## CdCl2, sheet, bilayer, 180° twist, Cl on top of Cl
DFT (LDA) results
ionization energy: 8.13 eV

## InTe, sheet
RPBE+D3(BJ) results
ionization energy: 5.41 eV

## WTe2, sheet, 2L, θ = 0°, Te-over-hollow registry
rev-vdW-DF2 results
remark: doubtful
ionization energy: 4.86 eV

## InS, sheet, two layers, turned 180°, S over S
PBE+D3(BJ) results
ionization energy: 6.18 eV

## ordered InSe0.5S0.5, sheet, 180°-twisted bilayer, Se-on-S stacking
HSE06@PBE results
remark: doubtful
ionization energy: 6.62 eV

## TiSe2, sheet, two layers, turned 180°, Se over Se
WC results
ionization energy: 5.97 eV

## ordered In0.5Ga0.5S, sheet, bilayer, 180° twist, S above a hollow site
HSE06@PBE results
remark: doubtful
ionization energy: 6.15 eV

## SnSe2, sheet
HSE06@PBE results
ionization energy: 6.40 eV

## Bi2Te2S, sheet
r2SCAN+rVV10 results
ionization energy: 5.67 eV

## PtS2, sheet
DFT-r2SCAN results
ionization energy: 6.67 eV

## MoS2, sheet, 2L, θ = 0°, S-over-hollow registry
MS2 results
remark: doubtful
ionization energy: 5.53 eV

## PtO2, sheet, two layers, parallel, O over O
PBE+D3(BJ) results
ionization energy: 6.93 eV

## ordered In0.5Ga0.5Se, sheet, 180°-twisted bilayer, Se-on-In stacking
PBE+D3(BJ) results
remark: doubtful
ionization energy: 5.77 eV

## GeC, sheet, two layers, parallel, C over C
DFT-PBEsol results
ionization energy: 4.38 eV

## WSe2, sheet, bilayer, 180° twist, Se on top of Se
DFT-PBE results
ionization energy: 5.00 eV

## HfSe2, sheet, bilayer, parallel stacking, Se above subsurface Se
HSE06+D3(BJ)-ATM results
ionization energy: 5.98 eV

## MoSeTe, sheet, two layers, turned 180°, Te over Se
DFT (LDA) results
remark: doubtful
ionization energy: 5.74 eV

## Bi2S3, sheet, two layers, parallel, S over S
DFT (LDA) results
ionization energy: 6.43 eV

## Sb2SeTe2, sheet, 180°-twisted bilayer, Te-on-Sb stacking
DFT (LDA) results
remark: doubtful
ionization energy: 5.34 eV

## GeBi2Te4, sheet, parallel-stacked bilayer, Te on top of Te
DFT (LDA) results
remark: doubtful: the smearing may have much effect on the result
ionization energy: 4.39 eV

## MoSSe, sheet
PBE+D3(BJ) results
remark: doubtful
ionization energy: 5.24 eV

## GaSe, sheet, parallel-stacked bilayer, Se on top of Ga
HSE06@PBE results
ionization energy: 5.87 eV

## WSSe, sheet, two layers, parallel, Se over a hollow
PBE+D3(BJ) results
remark: doubtful
ionization energy: 5.63 eV

## MoTe2, sheet
DFT (LDA) results
ionization energy: 5.09 eV